Computed values

Q: What does HSE06 give for a Ta-for-Sc substitution in cubic AlIrSc2 [Fm-3m] (1 in 16)?
A: The ΔE_sub is 1.2 eV.

Task: estimate the PET-OMat-S (machine-learned potential) result for a Ga-for-Zn substitution (site 2 of 3) in orthorhombic In3Zn4Sr2Ge [C222] (1 in 12).
Answer: ΔE_sub -0.2 eV

Q: What does PBEsol give for P substituting for Se in Cu2HfS2Se [P-1] (1 in 4)?
A: The ΔE_sub is 0.8 eV.

Q: What does r²SCAN+rVV10 give for a Sn-for-Sb substitution (site 2 of 2) in monoclinic ordered Rb0.5K0.5SbS2 [C2] (1 in 8)?
A: The ΔE_sub is 0.2 eV.

Q: What does HSE06 give for an Au-for-Pd substitution in orthorhombic PdCs2H2 [Pnnm] (1 in 6) (remark: doubtful: it includes the strain energy of another functional's geometry)?
A: The ΔE_sub is 1.0 eV.

Task: estimate the PET-OMat-S (machine-learned potential) result for a Br-for-S substitution (3-fold site) in rhombohedral Mo3S4 [R-3] (1 in 16).
Answer: ΔE_sub -0.1 eV

Task: estimate the r²SCAN+D3(BJ)-ATM result for Mo substituting for V (site 2 of 3) in Ba2V3O9 [P21] (1 in 6).
Answer: ΔE_sub 1.8 eV

Task: estimate the LAK result for a Ge-for-Ga substitution (site 1 of 3) in trigonal ordered In0.25Ga0.75Te0.75Se0.25 [P3m1] (1 in 12) (remark: doubtful: it includes the strain energy of another functional's geometry).
Answer: ΔE_sub 1.6 eV

Task: estimate the r²SCAN result for an O-for-N substitution in tetragonal PtY2N2 [I4/mmm] (1 in 10).
Answer: ΔE_sub -2.9 eV

Q: What does r²SCAN+SOC give for a Cd-for-Ta substitution (site 1 of 2) in 6R-tantalum diselenide (1 in 8) (remark: doubtful: it includes the strain energy of another functional's geometry)?
A: The ΔE_sub is 2.3 eV.

Task: estimate the r²SCAN result for Zn substituting for Sn (site 1 of 2) in CrPd12Sn3 [P4/mmm] (1 in 6).
Answer: ΔE_sub 0.7 eV

Q: What does PBEsol give for a Bi-for-Si substitution in tetragonal Pd5Y2Si2 [P4/mmm] (1 in 8)?
A: The ΔE_sub is 2.2 eV.

Q: What does PBEsol give for a Ti-for-Zr substitution (next to 3 Ir and 4 P) in triclinic IrZr2P [P-1] (1 in 16)?
A: The ΔE_sub is 0.6 eV.

Q: What does PBEsol give for a Nb-for-Fe substitution in tetragonal FeSn2 (iron distannide) [I4/mcm] (1 in 8) (remark: not the ground state)?
A: The ΔE_sub is 0.0 eV.

Q: What does vdW-DF-cx give for an As-for-Se substitution (3-fold site) in monoclinic ZrIn2Se3 [P21/m] (1 in 12) (remark: doubtful: it includes the strain energy of another functional's geometry)?
A: The ΔE_sub is 1.1 eV.

Q: What does MS2 give for Cs substituting for Ba in K2BaBiH [P2/m] (1 in 6) (remark: doubtful: it includes the strain energy of another functional's geometry)?
A: The ΔE_sub is 1.1 eV.